According to r²SCAN+rVV10, Br9Rb3Ru2 (P6_3/mmc) has a rubidium 4p occupation number per atom of 6.0, an occupied Rb 4p band center relative to the valence band maximum of -10.14 eV, a ruthenium 4d occupation number per atom of 6.8, an occupied Ru 4d band center relative to the valence band maximum of -2.19 eV, a bromine 4p occupation number per atom of 5.4 and an occupied Br 4p band center relative to the valence band maximum of -2.59 eV. At the r2SCAN level, ThOsSi3 (I4mm) shows a thorium 6d occupation number per atom of 2.7, a mean energy of the filled thorium 6d states measured from the Fermi level of -3.69 eV, a thorium 5f occupation number per atom of 0.6, a mean energy of the filled thorium 5f states measured from the Fermi level of -2.05 eV, an osmium 5d occupation number per atom of 7.3 and a mean energy of the filled osmium 5d states measured from the Fermi level of -3.23 eV.